DFT results

ScRuCo2C (P4/mmm, No. 123) / optB88-vdW / formation energy: -0.3 eV/atom